Computed values

r2SCAN+SOC predicts that NbV5W4 (space group P4/mmm) has a N(E) within ~0.2 eV of E_F of 1.010 states/eV per atom. PBEsol predicts that a (110)-oriented Pt1 Rh1 surface (space group I4_1/amd, No. 141) (6.8 Å thick layer) has a N(E) within ~0.2 eV of E_F of 1.760 states/eV per atom. HSE06 predicts that a (10-10)-oriented film of Hf6 Sn2 Zn1 (ca. 13 Å thick, in the ordered crystal's own setting) (remark: doubtful: the average over energy may be far from the value at the Fermi level itself, and can even change the other way) has a N(E) within ~0.2 eV of E_F of 0.681 states/eV per atom. r²SCAN gives a (100)-oriented Mo1 Rh2 surface (space group Pnma, No. 62) (9.4 Å thick layer) a N(E) within ~0.2 eV of E_F of 0.969 states/eV per atom. r2SCAN+D3(BJ)-ATM+SOC gives a (100)-oriented Bi1 Fr1 Na2 surface (space group Pmmn, No. 59) (8.2 Å thick layer) a N(E) within ~0.2 eV of E_F of 0.425 states/eV per atom. r²SCAN gives a (110)-oriented film of Nb1 Sb1 Ti2 (thickness t ≈ 10 Å (ordered-cell indices), Bi substitution at the outermost Sb sites) a N(E) within ~0.2 eV of E_F of 0.837 states/eV per atom. PBEsol predicts that Al5 Co4 Fe1 (space group P4/mmm, No. 123) has a N(E) within ~0.2 eV of E_F of 0.479 states/eV per atom, a DOS spin polarization near E_F of -30.05 %, a G_VRH of 126.3 GPa, an E_VRH of 311.3 GPa, a second-order elastic constant C11 of 315.9 GPa and a second-order elastic constant C12 of 141.1 GPa. r²SCAN predicts that a (001)-oriented Ni1 Rh1 Y4 surface (space group C2/c, No. 15) (10.1 Å thick layer) has a N(E) within ~0.2 eV of E_F of 0.875 states/eV per atom. r²SCAN gives a (001)-oriented Ge1 Pt1 Sc1 surface (space group Pnma, No. 62) (7.4 Å thick layer) a N(E) within ~0.2 eV of E_F of 0.470 states/eV per atom. LDA predicts that a (010)-oriented N6 Sc1 Zr5 surface (space group C2/m, No. 12) (14.5 Å thick layer) (remark: doubtful) has a N(E) within ~0.2 eV of E_F of 0.344 states/eV per atom. PBEsol gives the (100) surface of RuCoNiAl (space group I-4m2) (5.4 Å film) a N(E) within ~0.2 eV of E_F of 1.460 states/eV per atom, a DOS spin polarization near E_F of -37.52 % and a maximum local spin moment of 1.376 Bohr magnetons. HSE06 predicts that a (001)-oriented Fe1 Zn2 surface (space group I4_1/amd, No. 141) (16.3 Å thick layer) has a N(E) within ~0.2 eV of E_F of 0.231 states/eV per atom, a DOS spin polarization near E_F of -3.50 % and a maximum local spin moment of 3.033 Bohr magnetons. r2SCAN+D3(BJ)-ATM predicts that the (100) surface of La2Pd2Ge (space group P4/mbm) (11.3 Å film) (remark: doubtful) has a N(E) within ~0.2 eV of E_F of 0.503 states/eV per atom. r²SCAN gives the (110) surface of Pd4In3Al (space group P4/mmm) (11.1 Å film) a N(E) within ~0.2 eV of E_F of 0.363 states/eV per atom. HSE12s gives the (100) surface of RhPd3 (space group I4/mmm) (3.9 Å film) a N(E) within ~0.2 eV of E_F of 0.414 states/eV per atom, a DOS spin polarization near E_F of -45.57 % and a maximum local spin moment of 1.947 Bohr magnetons. LDA gives a (010)-oriented Rh5 Sn1 surface (space group C2/m, No. 12) (7.8 Å thick layer) a N(E) within ~0.2 eV of E_F of 1.677 states/eV per atom. LDA gives a (111)-oriented Cu3Au-type TiIr3 surface (4.4 Å thick layer) (remark: doubtful) a N(E) within ~0.2 eV of E_F of 0.794 states/eV per atom. PBEsol predicts that a (010)-oriented Co1 Fe3 Ni6 surface (space group P2_1/m, No. 11) (4.0 Å thick layer) has a N(E) within ~0.2 eV of E_F of 1.070 states/eV per atom, a DOS spin polarization near E_F of -67.38 % and a maximum local spin moment of 2.847 Bohr magnetons. HISS gives a (100)-oriented Mo1 Ti4 surface (space group I4/m, No. 87) (10.7 Å thick layer) a N(E) within ~0.2 eV of E_F of 0.906 states/eV per atom. r²SCAN gives a (100)-oriented Co3 Pt1 surface (space group I4/mmm, No. 139) (5.4 Å thick layer) a N(E) within ~0.2 eV of E_F of 0.710 states/eV per atom, a DOS spin polarization near E_F of -60.92 % and a maximum local spin moment of 2.118 Bohr magnetons. PBEsol predicts that C1 Mo2 Ta1 (space group P6_3/mmc, No. 194) has a N(E) within ~0.2 eV of E_F of 0.735 states/eV per atom, a second-order elastic constant C11 of 380.1 GPa, a second-order elastic constant C12 of 221.4 GPa, a second-order elastic constant C13 of 165.2 GPa, a second-order elastic constant C33 of 437.4 GPa and a second-order elastic constant C44 of -9.94 GPa. LDA gives a (110)-oriented Bi4 Se1 Y5 surface (space group I4/m, No. 87) (6.9 Å thick layer) a N(E) within ~0.2 eV of E_F of 0.423 states/eV per atom. HSE06 gives a (001)-oriented Cu1 Sb1 Ti1 surface (space group I4/mmm, No. 139) (20.1 Å thick layer) a N(E) within ~0.2 eV of E_F of 0.487 states/eV per atom. HSE06 predicts that a (001)-oriented film of Ca1 In2 Ni1 (thickness of about 8 Å, with substitution of the outermost In by Al) (remark: doubtful) has a N(E) within ~0.2 eV of E_F of 0.443 states/eV per atom. HSE06 predicts that a (101)-oriented Si2 Ti2 W1 surface (space group P4/mbm, No. 127) (10.6 Å thick layer) has a N(E) within ~0.2 eV of E_F of 0.343 states/eV per atom. PBEsol predicts that a (010)-oriented Al6 Cu1 Ni1 Pt2 surface (space group Cm, No. 8) (8.3 Å thick layer) (remark: doubtful) has a N(E) within ~0.2 eV of E_F of 0.388 states/eV per atom. r²SCAN predicts that the (010) surface of Pd3Au4 (space group Immm) (5.9 Å film) has a N(E) within ~0.2 eV of E_F of 0.673 states/eV per atom. LDA gives Al6 Cu1 Pt3 (space group P3m1, No. 156) a N(E) within ~0.2 eV of E_F of 0.193 states/eV per atom. PBEsol predicts that the (010) surface of LaYCo2 (space group Amm2) (10.0 Å film) has a N(E) within ~0.2 eV of E_F of 1.055 states/eV per atom. r²SCAN gives Co1 Fe4 Pt3 (space group I4/mmm, No. 139) a N(E) within ~0.2 eV of E_F of 0.800 states/eV per atom, a DOS spin polarization near E_F of -69.04 % and a maximum local spin moment of 3.247 Bohr magnetons. PBEsol gives a (10-10)-oriented film of Pt3 Sr2 Zn6 (ca. 13 Å thick, in the ordered crystal's own setting) a N(E) within ~0.2 eV of E_F of 0.417 states/eV per atom. PBEsol gives a (100)-oriented Au1 Ca1 In1 surface (space group Pnma, No. 62) (3.6 Å thick layer) (remark: doubtful) a N(E) within ~0.2 eV of E_F of 0.586 states/eV per atom.